Simulation summary

With HSE06 hybrid DFT, we obtain for interstitial O near the interface of HfO2/SiO2 on Si(001) (model 2) (3.2 Å into the amorphous HfO2 from interface 3, the second interface of SiO2 with HfO2, bonded to 1 Hf + 1 Si at charge -2, Fermi level at the VBM of Si, against O2 molecules) (remark: one site in one model; includes a wider rearrangement of the stack; the defect moves or rebonds away from this site; not checked against measurements) a formation energy (charge -2) of -2.17 eV.

With r2SCAN+rVV10//rev-vdW-DF2, we obtain for CH3C(O)CHC(CH2)O adsorbed on Al/Ru-terminated RuAl(110) (remark: the same calculation in rev-vdW-DF2 missed its lab check; the slab's lower magnetic state isn't used) a formation energy (against CH4(g), H2O(g) and H2(g)) of 4.33 eV.

With optB88-vdW//rev-vdW-DF2, we obtain for Ni(CO)3 adsorbed on Al-terminated Ni2Al3(10-11) (remark: the same calculation in rev-vdW-DF2 missed its lab check; a bond is so stretched that an adsorbate may be little more than its pieces; some starts fell apart, so it may be short-lived) a formation energy (against Ni(s), CH4(g), H2O(g) and H2(g)) of 3.63 eV.

Calculations on COOH(ads) on CH2CHCH2-precovered Rh(211) with a CH2CHCH2 areal density of 2.8 × 10^14 cm⁻² (1.07 nm² cell) with RPBE//rev-vdW-DF2 (remark: the same calculation in rev-vdW-DF2 missed its lab check on clean surfaces) yield a formation energy (against H2O(g), CH4(g) and H2(g)) of 2.23 eV and a change in adsorption energy from the clean surface (positive if weaker) of 0.54 eV.